Relaxed structures from a DFT study of these cases:
- an As dangling bond (backed by two Ga and one In) with Se in place of the As near the interface of Al2O3 on In0.5Ga0.5As(110)
- an As dangling bond (backed by two Ga and one In) near the interface of Al2O3 on In0.5Ga0.5As(110)

They can include metastable forms and reference structures, such as a clean host or a free molecule. Learned potentials proposed many of the starting structures, and made any amorphous part.

A periodic cell (Al60As53Ga30H3In24O90Se), relaxed in r2SCAN:
261
Lattice="11.849 0 0 0 12.4576 0 0.4713 -0.3127 30.4117" pbc="T T T"
As 1.646 4.13 0.143
As 1.619 8.238 0.185
As 7.356 8.271 0.18
As 1.625 12.44 0.312
As 7.809 4.152 0.432
Ga 3.087 6.196 0.487
Ga 9.066 1.911 0.651
Ga 8.891 6.463 0.664
Ga 8.934 10.039 0.727
Ga 2.722 10.302 0.827
As 7.721 12.289 0.799
Ga 2.751 2.099 0.869
H 8.527 12.301 2.082
In 0.219 4.133 2.359
In 0.271 8.223 2.441
In 6.112 4.171 2.505
In 6.054 8.215 2.469
In 0.165 12.364 2.503
As 10.479 2.036 2.637
As 4.449 2.122 2.628
As 4.427 6.169 2.584
As 10.431 6.203 2.564
As 10.441 10.246 2.645
As 4.398 10.26 2.614
In 5.837 12.402 2.701
As 1.686 4.119 4.584
As 7.655 4.106 4.633
Ga 9.031 6.185 4.644
As 1.734 8.218 4.628
As 7.627 8.24 4.591
As 1.724 12.4 4.635
Ga 8.996 2.019 4.662
Ga 3.059 2.056 4.704
Ga 3.121 6.155 4.667
Ga 3.064 10.307 4.702
Ga 8.99 10.312 4.663
As 7.599 12.4 4.675
In 0.116 -0.053 6.707
As 10.355 2.013 6.738
In 0.106 4.092 6.681
In 6.063 4.091 6.739
As 4.452 6.155 6.742
As 10.358 6.166 6.734
In 0.106 8.24 6.685
In 6.052 8.23 6.699
As 4.457 10.315 6.736
As 10.363 10.327 6.715
In 6.039 -0.05 6.786
As 4.437 2.028 6.767
As 1.703 -0.059 8.797
Ga 3.055 2.028 8.835
Ga 9.006 2.016 8.834
As 1.681 4.092 8.791
As 7.638 4.085 8.845
Ga 3.058 6.163 8.786
Ga 9.005 6.164 8.825
As 1.693 8.242 8.775
As 7.647 8.241 8.787
Ga 3.066 10.315 8.78
Ga 9.005 10.325 8.787
As 7.639 -0.057 8.853
As 4.441 6.151 10.832
As 4.455 10.308 10.814
In 11.964 -0.054 10.888
In 6.016 -0.048 10.924
As 4.419 2.017 10.919
As 10.347 2.015 10.927
In 6.037 4.078 10.941
In 11.963 4.076 10.905
As 10.362 6.156 10.912
In 6.037 8.223 10.86
In 11.962 8.242 10.875
As 10.353 10.322 10.851
Ga 3.1 6.154 12.892
As 1.731 8.232 12.936
Ga 3.131 10.305 12.885
Ga 8.896 10.339 12.852
As 1.748 -0.088 12.951
As 7.566 -0.03 13.028
Ga 3.111 2.005 13.038
Ga 8.958 2.014 13.008
As 1.746 4.078 12.972
Ga 8.971 6.15 12.981
As 7.596 8.215 12.965
As 7.585 4.093 13.077
In 11.83 -0.115 14.881
As 10.247 10.282 14.856
As 4.547 10.376 14.899
As 10.417 2.039 15.025
As 4.371 6.147 15.005
As 10.376 6.118 15.032
In 11.886 8.284 14.956
In 12.022 4.077 15.06
In 5.984 8.206 15.055
As 4.462 2.009 15.185
In 6.033 4.091 15.237
In 6.207 -0.018 15.32
Ga 2.589 6.459 16.692
Ga 2.97 10.287 16.744
As 1.6 -0.089 16.925
Ga 8.905 10.263 16.919
Ga 2.798 2.031 17.028
Ga 8.976 5.974 17.06
As 7.561 8.052 17.172
As 1.326 8.467 17.152
Se 7.702 3.92 17.343
As 1.49 4.254 17.329
Ga 9.616 1.705 17.361
As 7.782 -0.022 17.453
H 3.911 10.368 18.012
O 3.557 6.654 18.326
O 10.327 9.995 18.27
O 10.768 2.834 18.465
O 9.979 5.556 18.844
O 3.394 1.453 18.894
O 10.489 0.498 18.989
O 4.935 4.07 19.079
Al 11.344 4.447 19.083
Al 10.986 11.347 19.185
Al 2.103 0.147 19.285
Al 3.765 5.291 19.396
Al 3.862 7.855 19.572
Al 7.039 8.439 19.609
O 5.165 9.032 19.572
Al 9.741 9.109 19.71
O 8.047 9.872 19.672
O 0.789 11.188 19.73
O 8.771 7.666 19.87
Al 11.172 1.833 19.961
Al 4.026 2.694 19.979
O 6.264 11.562 20.057
Al 6.269 4.019 20.249
O 2.759 4.081 20.232
Al 9 6.032 20.245
O 1.104 1.369 20.266
O 5.93 2.299 20.339
O 2.299 8.379 20.345
Al 4.852 10.614 20.325
O 3.199 11.294 20.254
O 0.705 5.717 20.397
O 7.348 5.402 20.516
O 4.517 6.502 20.51
Al 1.886 10.118 20.536
Al 6.316 0.686 20.72
O 10.972 3.617 20.74
O 11.288 8.555 20.652
O 10.069 10.759 20.744
Al 8.087 11.199 20.75
Al 0.788 7.407 20.886
O 8.047 0.53 21.083
O 6.693 7.938 21.377
Al 1.637 4.615 21.484
Al 5.947 6.293 21.576
O 10.665 1.185 21.668
O 3.557 2.14 21.663
Al 1.866 1.789 21.791
O 5.442 4.471 21.839
O 9.828 5.933 21.864
Al 11.175 9.959 21.959
O 5.271 0.424 22.065
O 1.184 9.971 22.149
O 4.977 10.187 22.096
Al 9.007 1.403 22.22
Al 10.216 4.202 22.239
O 7.756 10.48 22.38
O 1.141 3.198 22.526
Al 6.454 9.246 22.531
O 8.757 3.138 22.598
O 2.615 5.44 22.698
O 0.568 7.085 22.701
O 1.419 0.498 22.949
Al 11.472 0.422 23.045
Al 4.837 1.979 22.98
Al 10.628 7.155 22.996
O 5.207 6.565 23.152
O 10.415 8.884 23.163
Al 4.765 11.615 23.222
Al 4.32 5.01 23.279
O 11.031 11.245 23.287
O 8.934 0.434 23.702
O 11.136 4.392 23.72
Al 1.967 9.663 23.706
O 2.899 8.181 23.804
O 6.459 1.968 23.888
Al 1.967 6.62 23.906
Al 7.956 11.378 23.936
O 4.282 3.419 24.03
O 4.097 0.736 24.14
Al 7.608 3.301 24.098
O 3.205 10.901 24.124
O 6.138 8.721 24.162
O 6.258 11.683 24.185
Al 0.47 2.994 24.301
O 11.181 1.558 24.357
Al 4.533 7.631 24.381
Al 2.354 0.561 24.475
O 6.955 4.764 24.636
O 10.129 6.721 24.621
Al 10.715 10.036 24.585
O 3.589 6.028 24.891
O 0.695 9.676 24.9
O 8.861 10.267 24.946
O 2.067 2.236 24.952
Al 9.507 1.272 25.224
Al 6.008 0.667 25.267
O 8.829 2.915 25.341
Al 11.236 5.34 25.262
O 0.907 6.402 25.385
Al 3.697 2.797 25.568
O 12.091 3.841 25.86
Al 6.553 8.513 25.884
O 2.058 -0.198 26.033
O 7.725 0.468 25.958
Al 3.328 11.027 25.962
O 7.527 7.02 26.066
O 4.82 8.173 26.105
Al 9.277 7.04 26.156
O 5.016 1.806 26.33
Al 6.859 5.315 26.268
O 4.933 11.474 26.302
O 10.773 10.324 26.359
Al 3.78 5.615 26.621
O 2.992 3.992 26.73
O 10.2 5.654 26.761
O 2.522 9.71 26.811
Al 0.654 9.949 26.758
Al 8.984 10.104 26.777
O 10.095 1.414 26.874
O 7.135 9.824 26.91
O 5.374 5.433 27.049
Al 8.989 3.054 27.145
Al 1.184 6.823 27.134
Al 1.324 3.673 27.257
O 9.453 8.378 27.286
O 2.902 6.964 27.424
O 7.737 4.314 27.471
Al 3.742 8.565 27.5
O 12.151 8.282 27.578
Al 7.924 0.344 27.725
Al 5.758 10.738 27.684
Al 1.762 0.323 27.809
O 0.947 1.976 27.814
O 0.744 5.278 27.947
O 0.5 11.46 27.953
O 9.079 11.468 27.975
Al 4.961 1.219 28.08
O 3.394 0.557 28.246
Al 11.088 1.856 28.241
O 6.284 -0.117 28.293
O 8.044 1.996 28.265
O 10.406 3.507 28.31
Al 10.858 5.212 28.351
O 4.742 9.579 28.468
Al 10.669 8.257 28.623
Al 6.954 3.329 28.845
Al 10.727 11.483 28.786
O 5.43 2.583 29.017
O 10.512 6.608 29.353
O 10.699 0.71 29.503
O 10.587 9.816 29.493
H 4.633 5.891 29.755

A periodic cell (Al60As53Ga30H3In24O90Se), relaxed in r2SCAN:
261
Lattice="11.849 0 0 0 12.4576 0 0.4713 -0.3127 30.4117" pbc="T T T"
As 1.636 4.114 0.157
As 1.618 8.223 0.196
As 7.361 8.273 0.181
As 1.619 12.417 0.328
As 7.818 4.159 0.442
Ga 3.08 6.177 0.496
Ga 9.074 1.918 0.652
Ga 8.9 6.47 0.668
Ga 8.937 10.048 0.724
As 7.724 12.294 0.803
Ga 2.736 2.078 0.881
Ga 2.718 10.284 0.851
H 8.525 12.305 2.089
In 0.211 4.115 2.372
In 0.267 8.207 2.45
In 6.108 4.151 2.506
In 6.053 8.196 2.469
In 0.158 12.343 2.517
As 4.443 2.102 2.633
As 4.424 6.149 2.59
As 10.429 6.189 2.574
As 4.395 10.238 2.638
As 10.473 2.017 2.652
As 10.433 10.228 2.654
In 5.833 12.382 2.703
As 1.678 4.088 4.595
As 7.645 4.072 4.64
Ga 9.018 6.154 4.649
As 1.728 8.188 4.637
As 7.614 8.208 4.6
Ga 3.051 2.025 4.71
Ga 8.986 1.986 4.673
Ga 3.115 6.123 4.673
Ga 3.058 10.277 4.728
Ga 8.977 10.28 4.669
As 1.715 12.368 4.651
As 7.586 12.367 4.684
In 6.05 4.047 6.744
In 11.939 4.049 6.688
As 10.343 6.125 6.739
In 6.036 8.19 6.709
In 11.941 8.199 6.685
As 10.347 10.284 6.723
In 11.951 12.36 6.721
As 4.422 1.985 6.776
As 10.341 1.968 6.753
As 4.439 6.111 6.75
As 4.441 10.273 6.771
In 6.024 12.365 6.794
Ga 3.03 1.973 8.838
As 1.656 4.038 8.802
Ga 3.039 6.106 8.79
Ga 8.987 6.111 8.827
As 1.676 8.187 8.777
As 7.629 8.189 8.798
Ga 3.046 10.261 8.822
Ga 8.988 10.273 8.793
As 1.68 12.342 8.817
Ga 8.99 1.959 8.851
As 7.623 4.029 8.853
As 7.619 12.346 8.866
As 4.428 6.087 10.83
In 5.989 -0.112 10.933
As 4.389 1.95 10.918
In 6.009 4.002 10.937
In 11.934 4.009 10.916
As 10.335 6.092 10.915
In 6.017 8.165 10.871
In 11.937 8.181 10.867
As 4.427 10.243 10.876
As 10.327 10.261 10.861
In 11.946 12.336 10.914
As 10.32 1.942 10.955
Ga 3.088 6.082 12.886
As 1.711 8.157 12.924
Ga 8.864 10.28 12.86
Ga 3.092 1.941 13.04
Ga 8.929 1.921 13.042
As 1.726 4.013 12.975
Ga 8.909 6.052 12.958
As 7.573 8.145 12.975
Ga 3.113 10.23 12.969
As 1.739 12.301 12.978
As 7.51 -0.115 13.057
As 7.542 3.994 13.079
In 11.766 8.142 14.841
As 10.239 10.224 14.843
In 11.853 12.262 14.932
As 10.42 1.952 15.047
As 10.294 5.989 14.994
As 4.35 6.078 15.002
In 12.003 4.003 15.066
In 5.987 8.123 15.083
As 4.477 10.25 15.057
As 4.452 1.942 15.181
In 6.016 4.031 15.258
In 6.161 -0.104 15.369
Ga 2.536 6.341 16.663
Ga 2.743 9.941 16.779
Ga 8.931 10.239 16.922
Ga 2.817 1.954 17.031
As 1.664 12.223 16.973
Ga 8.963 5.944 17.073
As 1.055 8.197 17.098
As 7.579 8.029 17.19
As 1.477 4.153 17.329
Ga 9.619 1.682 17.385
Se 7.692 3.882 17.365
As 7.792 -0.061 17.456
H 3.483 9.512 18.207
O 3.528 6.679 18.253
O 10.368 10.017 18.27
O 10.74 2.853 18.479
O 9.974 5.566 18.839
O 3.413 1.478 18.903
O 10.52 0.515 18.976
O 4.94 4.129 19.05
Al 11.341 4.461 19.088
Al 11.031 11.368 19.183
Al 2.133 0.164 19.313
Al 3.8 5.384 19.391
Al 3.87 8.011 19.376
Al 7.077 8.488 19.622
O 5.269 9.113 19.574
Al 9.777 9.148 19.72
O 8.091 9.918 19.674
O 0.821 11.217 19.774
O 8.809 7.708 19.867
Al 11.184 1.857 19.963
Al 4.035 2.76 19.963
O 6.307 11.619 20.075
Al 6.284 4.079 20.207
O 2.787 4.157 20.216
Al 9.014 6.073 20.245
O 3.258 11.297 20.213
O 1.124 1.403 20.262
O 5.942 2.358 20.337
O 2.304 8.399 20.306
O 0.699 5.744 20.385
O 4.561 6.65 20.402
Al 4.918 10.651 20.374
O 7.36 5.456 20.492
Al 1.935 10.13 20.536
Al 6.343 0.748 20.727
O 10.988 3.642 20.744
O 11.314 8.594 20.66
O 10.107 10.803 20.746
Al 8.121 11.251 20.747
Al 0.814 7.438 20.864
O 8.076 0.589 21.082
O 6.749 7.987 21.39
Al 1.655 4.663 21.471
Al 5.931 6.375 21.524
O 3.574 2.191 21.648
O 10.688 1.215 21.665
Al 1.886 1.835 21.786
O 5.42 4.559 21.779
O 9.848 5.972 21.861
Al 11.216 10 21.959
O 5.287 0.466 22.062
O 5.015 10.228 22.129
Al 9.035 1.451 22.225
Al 10.239 4.246 22.237
O 1.228 10.005 22.152
O 7.789 10.533 22.383
O 1.164 3.245 22.516
Al 6.501 9.284 22.546
O 8.783 3.184 22.603
O 2.633 5.489 22.683
O 0.593 7.121 22.689
O 1.447 0.541 22.943
Al 11.5 0.461 23.043
Al 4.852 2.022 22.968
Al 10.654 7.198 22.988
O 5.206 6.629 23.113
O 10.447 8.928 23.163
Al 4.794 11.663 23.238
Al 4.34 5.063 23.251
O 11.067 11.284 23.291
O 8.964 0.48 23.705
O 11.162 4.433 23.716
Al 1.995 9.706 23.713
O 2.922 8.226 23.815
O 6.483 2.018 23.878
Al 1.989 6.665 23.896
Al 7.985 11.425 23.939
O 4.309 3.469 24.007
O 4.12 0.786 24.136
Al 7.636 3.349 24.099
O 3.226 10.953 24.129
O 6.177 8.754 24.172
O 6.289 11.738 24.193
Al 0.497 3.038 24.292
O 11.209 1.602 24.351
Al 4.56 7.673 24.373
Al 2.379 0.599 24.471
O 6.968 4.805 24.636
O 10.155 6.761 24.616
Al 10.741 10.076 24.587
O 2.093 2.278 24.941
O 3.622 6.066 24.879
O 0.721 9.717 24.905
O 8.888 10.313 24.948
Al 9.54 1.32 25.223
Al 6.046 0.73 25.26
O 8.855 2.961 25.343
Al 11.262 5.381 25.256
O 0.935 6.441 25.38
Al 3.724 2.843 25.549
O 12.115 3.881 25.853
Al 6.577 8.544 25.893
O 2.081 -0.152 26.033
O 7.751 0.52 25.959
Al 3.346 11.067 25.968
O 7.553 7.052 26.072
O 4.843 8.209 26.102
Al 9.303 7.076 26.152
O 5.035 1.847 26.323
Al 6.88 5.352 26.272
O 4.95 11.503 26.306
O 10.796 10.356 26.363
Al 3.806 5.655 26.61
O 3.017 4.032 26.717
O 10.229 5.691 26.758
O 2.543 9.749 26.817
Al 0.675 9.982 26.762
Al 9.008 10.139 26.778
O 10.124 1.458 26.874
O 7.16 9.859 26.914
Al 9.014 3.091 27.148
O 5.396 5.473 27.053
Al 1.209 6.858 27.131
Al 1.35 3.709 27.246
O 9.476 8.412 27.286
O 2.927 7.001 27.419
O 7.758 4.349 27.474
Al 3.767 8.601 27.495
O 12.174 8.314 27.581
Al 7.943 0.38 27.724
Al 5.779 10.771 27.686
Al 1.781 0.362 27.801
O 0.968 2.014 27.811
O 0.773 5.311 27.945
O 0.52 11.499 27.953
O 9.101 11.506 27.974
Al 4.976 1.253 28.075
Al 11.111 1.895 28.248
O 6.303 -0.081 28.29
O 3.409 0.592 28.259
O 8.07 2.03 28.267
O 10.428 3.546 28.315
Al 10.886 5.247 28.349
O 4.768 9.607 28.469
Al 10.69 8.286 28.624
Al 6.974 3.359 28.843
Al 10.748 11.515 28.789
O 5.45 2.617 29.007
O 10.53 6.637 29.355
O 10.715 0.744 29.507
O 10.6 9.845 29.495
H 4.623 5.871 29.761

A periodic cell (Al60As53Ga30H3In24O90Se, charge +1, net moment 1 μB), relaxed in r2SCAN:
261
Lattice="11.849 0 0 0 12.4576 0 0.4713 -0.3127 30.4117" pbc="T T T"
As 1.616 4.106 0.158
As 1.599 8.216 0.198
As 7.346 8.274 0.178
As 1.597 12.406 0.33
As 7.81 4.163 0.443
Ga 3.061 6.169 0.497
Ga 9.062 1.923 0.654
Ga 8.888 6.476 0.671
Ga 8.92 10.053 0.723
As 7.71 12.297 0.8
Ga 2.71 2.067 0.885
Ga 2.696 10.276 0.86
H 8.509 12.309 2.088
In 0.188 4.106 2.371
In 0.248 8.2 2.45
In 6.091 4.139 2.499
In 6.034 8.184 2.463
In 0.134 12.333 2.517
As 4.423 2.09 2.633
As 4.406 6.136 2.591
As 10.411 6.182 2.58
As 4.378 10.225 2.642
As 10.454 2.008 2.661
As 10.413 10.218 2.657
In 5.813 12.371 2.693
As 1.659 4.07 4.595
As 7.624 4.054 4.64
Ga 8.996 6.136 4.648
As 1.711 8.171 4.637
As 7.593 8.189 4.599
As 1.695 12.35 4.65
Ga 3.03 2.007 4.706
Ga 8.963 1.967 4.677
Ga 3.095 6.104 4.671
Ga 3.038 10.26 4.726
Ga 8.954 10.261 4.666
As 7.565 12.348 4.681
In 6.028 4.021 6.738
In 11.916 4.023 6.682
As 10.322 6.099 6.742
In 6.013 8.163 6.701
In 11.919 8.172 6.677
As 10.326 10.257 6.723
In 11.929 12.334 6.713
As 10.32 1.941 6.764
As 4.401 1.961 6.777
As 4.418 6.084 6.754
As 4.42 10.248 6.773
In 6 12.34 6.784
Ga 3.006 1.942 8.83
As 1.632 4.004 8.803
Ga 3.016 6.072 8.787
Ga 8.963 6.078 8.821
As 1.655 8.153 8.773
As 7.604 8.155 8.797
Ga 3.022 10.228 8.814
Ga 8.965 10.236 8.784
As 1.659 12.31 8.814
Ga 8.966 1.925 8.855
As 7.603 3.995 8.853
As 7.599 12.311 8.861
As 4.405 6.041 10.835
As 4.368 1.911 10.916
In 5.988 3.961 10.929
In 11.91 3.971 10.911
As 10.311 6.051 10.916
In 5.991 8.12 10.864
In 11.914 8.133 10.853
As 4.403 10.199 10.873
As 10.31 10.22 10.855
In 5.961 12.304 10.91
In 11.926 12.295 10.903
As 10.299 1.9 10.975
Ga 8.848 10.225 12.842
Ga 3.08 6.021 12.893
As 1.694 8.09 12.91
Ga 3.072 10.17 12.945
Ga 3.062 1.904 13.023
Ga 8.893 1.884 13.045
As 1.689 3.962 12.985
Ga 8.898 6.013 12.958
As 7.556 8.102 12.97
As 1.72 12.257 12.973
As 7.49 12.293 13.046
As 7.526 3.957 13.082
In 11.779 8.067 14.839
As 10.257 10.162 14.807
In 11.857 12.21 14.939
As 10.276 5.933 15.005
As 4.359 6.024 15.013
As 4.405 10.143 15.05
As 10.389 1.88 15.083
In 11.991 3.957 15.095
In 5.992 8.065 15.081
As 4.411 1.925 15.183
In 5.987 12.264 15.25
In 6.03 3.969 15.267
Ga 2.554 6.333 16.671
Ga 2.69 9.925 16.799
Ga 8.98 10.063 16.88
Ga 2.796 1.967 17.048
As 1.642 12.222 16.993
As 7.889 -0.163 17.128
Ga 8.997 5.883 17.111
As 1.032 8.16 17.114
As 7.575 7.949 17.209
As 1.487 4.163 17.337
Se 7.741 3.783 17.423
Ga 9.675 1.796 17.455
H 3.468 9.518 18.207
O 3.546 6.699 18.254
O 10.382 10.043 18.259
O 10.828 2.909 18.511
O 3.416 1.503 18.903
O 9.99 5.586 18.865
O 10.47 0.573 18.977
O 4.963 4.157 19.055
Al 11.396 4.53 19.158
Al 11.035 11.42 19.156
Al 2.142 0.188 19.327
Al 3.827 5.414 19.403
Al 3.883 8.041 19.372
O 5.286 9.154 19.545
Al 7.088 8.525 19.624
O 8.098 9.968 19.639
Al 9.798 9.184 19.721
O 0.812 11.253 19.789
O 8.825 7.752 19.878
Al 11.201 1.899 19.998
Al 4.047 2.786 19.965
O 6.32 11.701 19.967
Al 6.298 4.103 20.228
O 2.802 4.189 20.216
O 3.263 11.319 20.189
O 1.131 1.427 20.273
O 5.954 2.381 20.341
Al 9.02 6.113 20.262
O 2.31 8.42 20.297
Al 4.946 10.707 20.332
O 0.696 5.751 20.377
O 4.576 6.69 20.404
O 7.369 5.49 20.487
Al 1.94 10.153 20.531
O 11.334 8.628 20.645
Al 6.353 0.775 20.742
O 10.114 10.833 20.731
O 10.986 3.668 20.779
Al 8.163 11.273 20.756
Al 0.821 7.459 20.86
O 8.09 0.61 21.073
O 6.758 8.022 21.382
Al 1.675 4.683 21.484
Al 5.941 6.408 21.528
O 3.584 2.211 21.646
O 10.692 1.231 21.67
Al 1.897 1.857 21.8
O 5.432 4.591 21.782
O 9.849 6 21.873
Al 11.235 10.028 21.953
O 5.284 0.471 22.05
O 1.244 10.026 22.149
O 5.039 10.266 22.083
Al 9.038 1.473 22.233
Al 10.227 4.273 22.264
O 7.797 10.563 22.373
O 1.176 3.27 22.523
Al 6.505 9.315 22.54
O 8.775 3.203 22.61
O 2.653 5.515 22.683
O 0.601 7.13 22.678
O 1.452 0.562 22.95
Al 4.854 2.031 22.977
Al 10.666 7.22 22.999
Al 11.504 0.482 23.053
O 5.221 6.655 23.116
O 10.458 8.949 23.146
Al 4.791 11.67 23.229
Al 4.361 5.086 23.267
O 11.073 11.303 23.283
O 8.971 0.496 23.704
O 11.164 4.457 23.729
Al 2.004 9.719 23.714
O 2.928 8.238 23.809
O 6.48 2.018 23.875
Al 2 6.68 23.901
Al 7.987 11.447 23.949
O 4.312 3.483 24.007
O 4.117 0.791 24.126
Al 7.62 3.356 24.111
O 3.25 10.946 24.126
O 6.175 8.789 24.163
O 6.287 11.743 24.178
Al 0.499 3.062 24.305
O 11.211 1.625 24.355
Al 4.566 7.697 24.374
Al 2.379 0.632 24.48
O 6.946 4.813 24.64
O 10.168 6.791 24.626
Al 10.746 10.091 24.58
O 2.099 2.306 24.945
O 3.636 6.082 24.881
O 0.725 9.732 24.898
O 8.891 10.32 24.939
Al 9.537 1.336 25.23
Al 6.026 0.711 25.277
O 8.848 2.975 25.346
Al 11.27 5.405 25.271
O 0.945 6.461 25.383
Al 3.729 2.875 25.558
O 12.121 3.903 25.865
Al 6.585 8.569 25.885
O 2.087 -0.137 26.028
O 7.751 0.516 25.951
Al 3.359 11.088 25.964
O 7.558 7.074 26.06
O 4.85 8.234 26.097
Al 9.308 7.099 26.16
O 5.028 1.862 26.322
Al 6.881 5.375 26.275
O 4.965 11.547 26.296
O 10.8 10.375 26.352
Al 3.812 5.679 26.619
O 3.02 4.057 26.726
O 10.232 5.712 26.763
O 2.549 9.772 26.809
Al 0.678 10.003 26.758
Al 9.014 10.159 26.776
O 10.122 1.476 26.877
O 7.165 9.885 26.906
O 5.402 5.502 27.063
Al 1.214 6.881 27.139
Al 9.015 3.115 27.151
Al 1.353 3.729 27.263
O 9.479 8.434 27.293
O 2.932 7.027 27.419
O 7.762 4.374 27.474
Al 3.772 8.625 27.489
O 12.176 8.337 27.581
Al 7.949 0.398 27.722
Al 5.788 10.798 27.682
Al 1.781 0.376 27.802
O 0.969 2.028 27.811
O 0.518 11.517 27.949
O 0.775 5.335 27.952
O 9.107 11.524 27.973
Al 4.974 1.273 28.079
O 6.308 -0.057 28.29
O 3.41 0.6 28.262
Al 11.111 1.912 28.252
O 8.064 2.051 28.257
O 10.43 3.565 28.317
Al 10.887 5.267 28.356
O 4.77 9.638 28.457
Al 10.694 8.305 28.631
Al 6.97 3.38 28.839
Al 10.749 11.532 28.798
O 5.444 2.643 29
O 10.527 6.656 29.361
O 10.71 0.762 29.512
O 10.597 9.862 29.503
H 4.602 5.863 29.763
